the study of adsorption in HSE06 (starting from r2SCAN's structures) gives Pd7Ge(111) [Fm-3m] (remark: on one of two sides that nearly tie) an E_ads(H) from HSE06 of -0.73 eV and a ΔΔE_ads(H − S) from HSE06 hybrid DFT of 0.77 eV.
HSE06 predicts that CdInSbTe [Pmn2_1] has a calculated Eg^dir of 0.78 eV and a calculated fundamental gap including spin–orbit effects of 0.56 eV.
r2SCAN gives Rh3Cd2Sn [Cmmm] a net spin moment of 0.0 μB/atom.
r2SCAN gives Ba3Ta4O12F2 [R-3m] an average volume per atom of 15 Å³ per atom.
the study of a defect (r2SCAN, against HSE06's band edges) gives S at an interstitial site (S_i) in rankinite (tricalcium disilicate) a defect formation energy E_f (EF at midgap, most favorable chemical potentials) of 2.69 eV and a formation energy of the interstitial with the Fermi level at midgap, referenced to the pure element of 2.34 eV.
r2SCAN gives ordered Mg2.5Zn0.5N2(021) [Pmmn] an IP of 2.6 eV.
r2SCAN predicts that Pt5In2(110) [Cccm] has a vacuum work function of 4.8 eV.
HSE06 predicts that TlHP2O7 [P21/c] has a calculated VBM–CBM gap of 4.2 eV.
r2SCAN predicts that an isolated Ta impurity in Co10GaB3 [Fm-3m] has a solution energy of Ta of -1.49 eV, an enthalpy of solution of Ta at saturation of -0.12 eV and a change in supercell volume due to one Ta atom of 2.4 Å^3.
r2SCAN predicts that SnIrS [P21/c] has a bulk elastic modulus of 144 GPa.
r2SCAN gives Zr5Ir3(0001) [P6_3/mcm] a vacuum work function of 3.5 eV.
r2SCAN predicts that CuMg2InS4 [Pmn2_1] has a bulk elastic modulus of 65 GPa.
r2SCAN gives LaMoO4(010) [C2/c] an IP of 3.9 eV.
r2SCAN gives ErFe3Ge2 [P6_3/mmc] a ΔHf of -0.4 eV per atom.
r2SCAN gives MnRuAs(10-11) [P-62m] a vacuum work function of 4.3 eV.
r2SCAN+U gives Ca8Mo15O28(AsO4) [C2] an average volume per atom of 14 Å³ per atom.
RPBE gives Tm2Rh3Ge5(001) [C2/c] a DFT-RPBE OH adsorption energy of -0.66 eV.
r2SCAN predicts that EuCu4P3(102) [P4/mmm] (remark: on (102), N next to Eu, H to P) has a r2SCAN final-state (FS) energy of NH3 split into neighbouring adsorbates of 0.21 eV.
r2SCAN predicts that spinel MgAl5O7N(11-20) [R3m] has a surface energy γ of 2.3 J/m2.
a search for hops corrected in HSE06 (with a learned potential, which alone relaxed some or all structures) predicts that MgAs2O6 [P-31m] (ion: Cu, by: interstitial, directions: 1) has a copper interstitial migration energy along the most favorable pathway (HSE06) of 0.08 eV.
r2SCAN+U gives Mo4O11 [Pc] a net spin moment of 0.0 μB/atom.
PBEsol predicts that YSc4Zr [Amm2] has a theoretical density of 4.07 g cm⁻³, a formation energy ΔEcp relative to the most competing phases of 24 meV atom⁻¹ and a DOS at the Fermi level of 1.67 per eV per atom.
r2SCAN+rVV10 predicts that Ra11Sb10 [Immm] has a calculated VBM–CBM gap of 0.2 eV.
r2SCAN+rVV10 gives the (001) surface of AgAlP2Se6 [C2] a surface energy γ of 0.1 J/m2.